{"compound": "NaAlF4(110)", "space_group": "Cmcm", "system": "slab thickness = 10.6 Å", "method": "r²SCAN", "ionization potential (IP) [eV]": 8.49}
{"compound": "RuSbAs(010)", "space_group": "P21/c", "system": "slab thickness = 12.8 Å", "method": "HSE06", "ionization potential (IP) [eV]": 5.24}
{"compound": "Sn4BiTe5(110)", "space_group": "I4/m", "system": "slab thickness = 21.1 Å", "method": "BEEF-vdW", "calculated band gap [eV]": 0.00}
{"compound": "HfTi2VN4", "space_group": "P4mm", "system": "neutral N vacancy (next to 4 Hf, 1 Ti and 1 V), 32-atom cell", "method": "r²SCAN", "mean outward relaxation of the nearest neighbours around the defect [Å]": -0.002, "largest displacement of a host atom [Å]": 0.054}